* lithium hydride (space group R-3m, #166), Mn replacing Li, -2.4% (111) epitaxial strain, dopant fraction 1/16: PBEsol substitution energy E_sub 1.60 eV
* Ag2 O24 P6 Te1 Ti3 (space group R3, #146): PBEsol formation energy per atom -2.22 eV/atom